Simulation summary

## reaction Co(CH3CH(CH3)NCHCNCH(CH3)CH3)(iPr-dad)* → Co(iPr-dad)* + CH3CH(CH3)NCHCNCH(CH3)CH3* on Co/Si-terminated CoSi2(110), iPr-dad: 1,4-diisopropyl-1,4-diazabutadiene
r²SCAN+rVV10//rev-vdW-DF2 results
remark: this method puts whole depositions too far uphill
reaction energy relative to isolated adsorbed species, without coadsorbate interactions: -2.40 eV

## interstitial H near the Al2O3/GaAs(001) interface, the GaAs being As-terminated, 2.4 Å into the GaAs from interface 2, the lower As-terminated (001) face of GaAs against Al2O3, bonded to 1 As at charge +1, bonded to 1 Ga at charge -1
HISS results
remark: one site in one model; shallow levels aren't counted; its depth differs with its charge
equilibrium charge state with EF = E_VBM of GaAs: 1 e
q(EF = E_CBM), GaAs: -1 e

## a-InGaZnO4 obtained at a quenching rate of 3 K ps⁻¹, O atom (bonded to 1 In, 1 Ga and 1 Zn at 1.84 to 2.20 Å) (the higher in coupling of 2 such), no defects, quench #6
r2SCAN meta-GGA results
remark: such values missed their lab check; a learned potential made the glass
¹⁷O quadrupolar coupling constant C_Q: 5.33 MHz
EFG tensor asymmetry: 0.22

## monoclinic Ga2O3, C_O-Fe_Ga pair, charge +3, spin 2, on the Ga site with 6 O at a mean 2.00 Å and the O site with 3 Ga at a mean 1.87 Å, about Cs symmetry, nucleus: Ga with 5 O at 1.88 to 2.03 Å, 3.52 Å from the atom with the most spin, mean of 2 alike
DD-PBE0 on HSE06 geometries results
remark: the isotropic part lacks core polarization
⁶⁹Ga isotropic hyperfine coupling: 7.33 MHz
axial hyperfine coupling constant b of ⁶⁹Ga (with A∥ = a + 2b): 0.67 MHz

## AlAs (F-43m) with Zn on 1.56% of the Al sites (3.4×10²⁰ cm⁻³), periodic array of neutral dopants, at the undoped r2SCAN lattice, no spin-orbit coupling
TASK on r²SCAN geometries results
remark: not checked against measurements
doping-induced shift of the lowest sublevel of the split valence band edge: -0.269 eV
share of the valence-band-edge spectral weight in the lowest split level: 13 %
shift caused by doping in the second lowest of the levels split from the top of the valence band: 0.091 eV
weight of the second-lowest split VBM level in the spectral function: 85 %

## (0001) face of ruthenium with 25% of its hcp hollows filled by oxygen in a 2×2 superstructure, surface Ru atom (bonded to 9 Ru, and to O of the adsorbate; 1.2 Å below the adsorbate-free surface's top heavy atom) beside intact adsorbed Si(nPr)(OMe)3, at a coverage of 0.57/nm²
r²SCAN+rVV10 results
shortest Ru–Ru bond length: 2.58 angstrom
longest Ru–Ru bond: 2.73 angstrom
Ru–O bond length to the adsorbate: 2.33 angstrom

## *Rh(CH2CHCHCH2) → *Rh(CH2CHCHCH) + *H over Rh(100)
rev-vdW-DF2 results
remark: this method puts whole depositions too far uphill
reaction energy relative to isolated adsorbed species, without coadsorbate interactions: -0.05 eV

## AbbA AcB antiparallel bilayer of CdI2-type ZnBr2 on GaSe, stacking order: bottom → top, anions: uppercase, in-plane lattices: strained to match
HSE06-D3(BJ) on r²SCAN+rVV10 geometries results
remark: not checked against measurements; sensitive to the layer spacing, which this method didn't relax
total energy relative to the AbbA BaC-stacked bilayer: 80.40 meV per unit cell